First-principles data

Q: What does r2SCAN+rVV10 give for the reaction O-H* + Ru(dmbd)(CO)3 → O-Ru(CO)3(dmbd·H)* (Ru(dmbd)(CO)3 = tricarbonyl(2,3-dimethylbutadiene)ruthenium) at a full inhibitor layer of (dimethylamino)trimethylsilane (bound by SiMe3(NMe2) + H* → SiC3H9* + C2H7N; 0.7 per nm²) on methylated amorphous SiO2 (a model of SiOCH), with 2.8 Si-CH3 and 1.4 OH per nm² (1.45 nm² cell) (remark: not checked against measurements; an unconfirmed saddle; one patch of a glass that a learned potential made; the slab may have a lower form)?
A: The E$_{TS}$ relative to the separated reactants is 1.30 eV, the reaction barrier from the adsorbed state is 1.91 eV and the increase in TS energy caused by the inhibitor, relative to the uninhibited surface, each at its best site is 0.77 eV.

Task: estimate the optB88-vdW//r2SCAN+rVV10 result for the reaction AlMe2(OiPr) → AlMe(OiPr)* + Me* (AlMe2(OiPr) = isopropoxodimethylaluminium) at a full inhibitor layer of acetylacetone (enol) (bound by Hacac → C5H7O2* + ½ H2; 2.5 per nm²) on bare ruthenium(0001) (surface cell area 1.57 nm²) (remark: not checked against measurements; the inhibitors move aside, over an unknown barrier).
Answer: E$_{TS}$ relative to the separated reactants -0.47 eV, reaction barrier from the adsorbed state 0.98 eV and reaction energy to the adsorbed products, relative to the separated reactants -0.99 eV

Q: What does HSE06-D3(BJ)//r2SCAN+rVV10 give for the reaction [C4H11N]* + MoCl5 → [C4H11N]·MoCl5 at a full inhibitor layer of butylamine (bound by BuNH2 → C4H11N*; 1.7 per nm²) on a-Si$_{3}$N$_{4}$ with 4.3 NH$_{2}$/nm² and 4.3 NH/nm² (surface cell area 1.16 nm²) (remark: not checked against measurements; an unconfirmed saddle; its edge-sharing tetrahedra may be unusually reactive; its electronic state is in doubt; one patch of a glass that a learned potential made; the slab has a lower form)?
A: The E$_{TS}$ relative to the separated reactants is -0.82 eV and the reaction barrier from the adsorbed state is 1.86 eV.